crystal  space group  functional  enthalpy of formation [eV/atom]
Tm$_{12}$Mn$_{5}$Sb  Immm  PBE  -0.1
NbTiCr$_{2}$N$_{2}$  P4mm  PBE  -1.0
MgPr$_{3}$Ni$_{14}$  R3m  PBE  -0.3
A15 Mo3Pt  Pm-3n  PBEsol  -0.1